Task: estimate the r2SCAN result for a neutral native Pt interstitial (Pt_i) in Al4NiPt3La2 in P-4m2, tetragonal (supercell of 30 atoms).
Answer: max. displacement of host atoms 2.458 angstrom

Task: estimate the PBEsol result for Ir2SrBa3O9 in P-3m1, trigonal (remark: doubtful: the cell and its end members may not have kept one structure).
Answer: formation energy referenced to the P-3m1 phases of Ba4Ir2O9 and Sr4Ir2O9 13.63 meV per atom

Q: What does optB88-vdW give for Zn4ScLa3 in P4/mmm, tetragonal?
A: The density of states within about 0.4 eV of the Fermi energy is 0.984 states/eV per atom.

Task: estimate the r2SCAN result for Ge substituting for Ga in GaSiTe4 in I-4 (1 in 8).
Answer: a 6.070 angstrom, c 10.70 angstrom, average nearest-neighbor distance at the 4-coordinate dopant site 2.615 angstrom and ΔV_atom/V_atom 0.843 %